(41-52) twin boundary in WC-type WC by r²SCAN + Landauer transport (remark: this method missed its lab check on pure metals' clean boundaries) -> area-normalized resistance 7.72 fΩ m², mean electron reflection probability 67.8 %, Landauer conductance per unit cross-sectional area 0.08780 ×10¹⁵ S/m²
Ru(EtCp)2 adsorbed on bare InP(110), coverage 0.68 per nm², intact by r²SCAN+rVV10 -> shortest bond length between an C atom of the adsorbate and an In atom of the surface 2.68 Å, maximum adsorption-induced C–C bond length change 0.016 Å, largest Δr(Ru–C) upon adsorption 0.011 Å
amorphous SiO2 with 4.1 OH per 100 Å² of surface, tetrakis(dimethylamido)hafnium adsorbed on a full inhibitor layer of 2,2,6,6-tetramethyl-3,5-heptanedione (enol) (bound by Hthd + OH* → C11H19O2* + H2O; 1.4 per nm²), less one molecule per cell,, 1.45 nm² cell, gas at 10 Pa by transition-state theory on rev-vdW-DF2//r²SCAN+rVV10 (remark: not checked against measurements; one patch of a glass that a learned potential made; the slab has a lower form; with estimated vibrations) -> log10 of the fractional coverage of physisorbed or chemisorbed intact molecules in equilibrium with the gas at 250 °C, not counting reactions -10.1
low-density amorphous InGaZnO4 (5.24 g/cm³), In atom (bonded to 5 O at 2.01 to 2.21 Å), defect-free, quenched sample 2 by HSE06 on r²SCAN geometries (remark: such values missed their lab check, which had only other elements; a learned potential made the glass) -> quadrupole coupling constant C_Q of ¹¹⁵In -377 MHz